Simulation summary

| Crystal | Symmetry | System | Theory | dNN(Si), bulk, q = 0 [Å] | Löwdin charge of Si in the bulk, charge state 0 [e] | Relaxation volume in the bulk, charge state 0 [Å³] |
|---|---|---|---|---|---|---|
| C | Fd-3m | Si dopant on the C lattice site at the Shockley partial with 30° between its line and Burgers vector, Burgers vector 1/6⟨112⟩, line along ⟨110⟩, glide plane (111), core structure: glide set, with its core atoms paired along the line, one defect per 10.1 Å of line | r2SCAN | 1.72 | 1.27 | 9.0 |